Simulation summary

Q: What does DFT-r2SCAN give for Rb4BeP2 (space group R-3m, #166)?
A: The mh* (harmonic average over directions) is 1.977 mₑ.

Q: What does DFT-PBEsol give for Sr2MgSb2 (space group Cmc21, #36)?
A: The mh* (harmonic average over directions) is 0.326 mₑ, the polycrystalline shear modulus in the Voigt-Reuss-Hill approximation is 19.59 GPa, the Hill-averaged Young's modulus is 49.09 GPa, the Poisson's ratio from the Hill-averaged bulk and shear moduli is 0.253, the polycrystalline longitudinal sound velocity is 3.652 km/s and the isotropic aggregate VS is 2.100 km/s.

Task: estimate the LAK result for scheelite-type LuVO4.
Answer: mh* (harmonic average over directions) 2.197 mₑ

Task: estimate the DFT (LDA) result for Mg2Zn3CdSe4Te2 (space group Cm, #8).
Answer: mh* (harmonic average over directions) 0.302 mₑ and ΔE_mix vs. Cmc21 MgZn2Se2Te and Cmc21 MgCd2Se2Te 7.612 meV atom⁻¹

Q: What does rVV10 give for a nanosheet of GeO (space group Imm2, #44) (4 layers thick)?
A: The mh* (harmonic average over directions) is 2.211 mₑ.

Q: What does DFT-PBEsol give for Fe4TeSe3S4 (space group Cm, #8) (remark: doubtful: the gap is so narrow that the bands may be inverted)?
A: The mh* (harmonic average over directions) is 0.672 mₑ.

Task: estimate the SOGGA result for InGaSe3 (space group Cc, #9).
Answer: mh* (harmonic average over directions) 0.305 mₑ

Task: estimate the WC result for a nanosheet of Sn2HfF8 (space group C2/m, #12) (2 layers thick) (remark: doubtful).
Answer: mh* (harmonic average over directions) 1.984 mₑ

Q: What does DFT-PBEsol give for PbBiSbO6 (space group P312, #149)?
A: The mh* (harmonic average over directions) is 0.663 mₑ, the polycrystalline shear modulus in the Voigt-Reuss-Hill approximation is 39.54 GPa, the Hill-averaged Young's modulus is 103.8 GPa, the ω_max(Γ) of the simulation cell is 611.3 cm-1, the ΔE_mix vs. P-31m PbSb2O6 and P-31m PbBi2O6 is 5.151 meV atom⁻¹ and the Poisson's ratio from the Hill-averaged bulk and shear moduli is 0.313.

Task: estimate the DFT-PBEsol result for YAgTe2 (space group P-3m1, #164) (remark: doubtful: the gap is so narrow that the bands may be inverted).
Answer: mh* (harmonic average over directions) 0.192 mₑ

Task: estimate the DFT-r2SCAN result for LiRaFeF6 (space group P312, #149) (remark: doubtful).
Answer: mh* (harmonic average over directions) 5.785 mₑ

Q: What does LDA+U give for BaNiO2 (space group P3121, #152)?
A: The mh* (harmonic average over directions) is 1.843 mₑ and the maximum local spin moment is 1.663 μB.

Task: estimate the r2SCAN+rVV10 result for Sr2Mn2SnO8 (space group C2/m).
Answer: mh* (harmonic average over directions) 3.231 mₑ and maximum local spin moment 2.619 μB

Q: What does DFT-PBEsol give for Nb3VO10 (space group P1, #1)?
A: The mh* (harmonic average over directions) is 3.163 mₑ and the ΔE_mix vs. C2/c Nb2O5 and C2/c V2O5 is 10.71 meV atom⁻¹.

Task: estimate the DFT-PBEsol result for FrCsTeCl6 (space group F-43m, #216).
Answer: mh* (harmonic average over directions) 2.133 mₑ, polycrystalline shear modulus in the Voigt-Reuss-Hill approximation 6.08 GPa, Hill-averaged Young's modulus 15.41 GPa, ω_max(Γ) of the simulation cell 278.4 cm-1, ΔE_mix vs. Fm-3m Fr2TeCl6 and Fm-3m Cs2TeCl6 0.331 meV atom⁻¹ and Poisson's ratio from the Hill-averaged bulk and shear moduli 0.268

Task: estimate the DFT-r2SCAN result for MgZnAg4Si2S8 (space group Amm2) (remark: doubtful).
Answer: mh* (harmonic average over directions) 1.149 mₑ

Task: estimate the PBEsol+D3(BJ) result for a nanosheet of SbSeCl (space group P21/m, #11) (3 layers thick).
Answer: mh* (harmonic average over directions) 1.727 mₑ

Q: What does TASK give for Zr4O4Te3S (space group I4mm, #107) (remark: doubtful)?
A: The mh* (harmonic average over directions) is 0.397 mₑ.

Task: estimate the DFT-r2SCAN result for BaSrH2Br4 (space group Pm, #6) (remark: doubtful).
Answer: mh* (harmonic average over directions) 3.245 mₑ

Q: What does DFT-HSE06 give for LiCd2GaTe4 (space group I-42m, #121)?
A: The mh* (harmonic average over directions) is 0.311 mₑ.

Task: estimate the DFT-r2SCAN result for SnGe4Si (space group Cm, #8).
Answer: mh* (harmonic average over directions) 0.057 mₑ

Q: What does DFT-HSE06 give for ordered In0.75Al0.25As (space group Fmm2, #42)?
A: The mh* (harmonic average over directions) is 0.134 mₑ.

Q: What does DFT-HSE06 give for Mg5BeNiO8 (space group Immm, #71) (remark: doubtful)?
A: The mh* (harmonic average over directions) is 1.757 mₑ.

Q: What does DFT-PBEsol give for In2SnSiO6 (space group P31m, #157)?
A: The mh* (harmonic average over directions) is 0.940 mₑ, the ω_max(Γ) of the simulation cell is 853.3 cm-1, the median photon energy hν for optical transitions is 6.863 eV and the ΔE_mix vs. P-31m InSiO3 and P-31m InSnO3 is -16.86 meV atom⁻¹.